DFT results

compound & theory & remark & result \\
\hline
dissociation step c-CH(SiH$_{2}$)CHCHCHCH(ad) → c-C5H5(ad) + SiH$_{2}$(ad) on the Si-terminated (011) facet of PtSi (axis convention b < a < c) & harmonic transition-state theory on optB88-vdW//rev-vdW-DF2 & the same calculation in rev-vdW-DF2 missed its lab check on barriers; a much lower path may exist & log10 of the forward rate constant in s⁻¹ (200 °C) 1.7; log10 of the forward rate constant in s⁻¹ (300 °C) 3.9; log10 of the forward rate constant in s⁻¹ (400 °C) 5.4; log10 of the backward rate constant in s⁻¹ (300 °C, per site at unit coverages) 8.5 \\
dissociation of adsorbed C$_{2}$H$_{4}$ into 2 adsorbed CH$_{2}$ on Ru(10$\bar{1}$5) & harmonic transition-state theory on RPBE//rev-vdW-DF2 & - & log10 of the forward rate constant in s⁻¹ (200 °C) 2.5; log10 of the forward rate constant in s⁻¹ (300 °C) 4.4; log10 of the forward rate constant in s⁻¹ (400 °C) 5.8; log10 of the backward rate constant in s⁻¹ (300 °C, per site at unit coverages) 6.2; log10 of the reaction probability per collision from the gas (300 °C) -2.6 \\
*CH$_{3}$CH(CH$_{3}$)NC(CH$_{3}$)NC(CH$_{2}$)CH$_{3}$ + *O → *CH$_{3}$CH(CH$_{3}$)NC(CH$_{3}$)NC(CH$_{2}$)CH$_{2}$ + *OH on Cu(111) & harmonic transition-state theory on rev-vdW-DF2 & this method missed its lab check on barriers & log10 of the forward rate constant in s⁻¹ (200 °C, per site at unit coverages) 9.4; log10 of the forward rate constant in s⁻¹ (300 °C, per site at unit coverages) 9.9; log10 of the forward rate constant in s⁻¹ (400 °C, per site at unit coverages) 10.2; log10 of the backward rate constant in s⁻¹ (300 °C, per site at unit coverages) 7.6 \\
formation of Si(CH$_{3}$)(OC(CH$_{3}$)(CHC(CH$_{3}$)(O)))* and CH$_{3}$* from Si(CH$_{3}$)$_{2}$(OC(CH$_{3}$)(CHC(CH$_{3}$)(O)))* on the Ir(111) slab & harmonic transition-state theory on RPBE//rev-vdW-DF2 & - & log10 of the forward rate constant in s⁻¹ (200 °C) 7.2; log10 of the forward rate constant in s⁻¹ (300 °C) 8.0; log10 of the forward rate constant in s⁻¹ (400 °C) 8.6; log10 of the backward rate constant in s⁻¹ (300 °C, per site at unit coverages) 3.9 \\